Computed values

net deposition reaction TiF4 (g) + 8 SiH2I2 (g) -> TiSi2 (s) + 4 SiI4 (g) + 2 SiF2 (g) + 8 H2 (g) by ωB97M(2) with measured sublimation enthalpies and rev-vdW-DF2's formation energy of the solid (remark: the same calculation in ωB97M-V missed its lab check) -> reaction enthalpy at 298 K 0.92 eV
a-InGaZnO (In:Ga:Zn = 3:1:1), 14 Zn atoms, defect-free, quenched sample 7 by DFT-r2SCAN (remark: such values missed their lab check; a learned potential made the glass) -> mean size of the quadrupole coupling C_Q of ⁶⁷Zn (over all) 22.4 MHz, mean size of the quadrupole coupling C_Q of ⁶⁷Zn (over the 11 bonded to 4 O) 22.3 MHz, mean size of the quadrupole coupling C_Q of ⁶⁷Zn (over the 3 bonded to 5 O) 22.6 MHz
4H-SiC, silicon-titanium pair (Si_C–Ti_Si), 4H polytype, charge -1, spin 1/2, on the quasi-cubic site of C and the quasi-cubic site of Si, about Cs symmetry, nucleus: Ti with 4 C at 1.98 to 2.36 Å and 3 Si at 2.35 to 2.64 Å, part of the defect and with the most spin by r²SCAN on HSE06 geometries (remark: not checked against measurements; a mean over unlike nuclei or directions) -> quadrupole coupling eQVzz/h of ⁴⁷Ti -9.30 MHz
metal-insulator-metal stack (amorphous Ta2O5, TiN(001) electrodes, O excess of 5.2 atoms/nm²), Ta atom (bonded to 6 O at 1.87 to 2.18 Å; bonded to the added O; 3.2 Å into the amorphous Ta2O5 from the electrode's outer plane) at interstitial O (1.8 Å into the amorphous Ta2O5 from the electrode's outer plane) in a stack by PBEsol ΔSCF on r²SCAN geometries (remark: atoms' shifts narrowly missed their lab check; one small model of the interface; includes a wider rearrangement of the stack; a final state screened by an electron from the metal, up to 1 eV under the poorly screened one; the oxide's binding energies are probably too high) -> difference of the Ta 4f binding energy from that of gaseous TaF5 (the solid's counted from the Fermi level, and the gas's from the vacuum level) -10.06 eV